Simulation summary

r²SCAN+rVV10 gives a free-standing (-111) film of 5 cation layers cut from monoclinic (P21/c) ZrO2 (with 4 × (O added as a peroxide) on each face per 44 Å² cell) (remark: not checked against measurements) a mean cation–O bond length for 3-coordinate O at the surface of 2.08 Å, an average Bader charge of 3-fold coordinated surface O of -1.29 e, a mean cation–O bond length for 4-coordinate O at the surface of 2.22 Å, an average Bader charge of 4-fold coordinated surface O of -1.35 e, a mean bond length of peroxide O bound to 1 cation (at the surface) of 2.01 Å and a mean Bader charge of peroxide O bound to 1 cation (at the surface) of -0.50 e.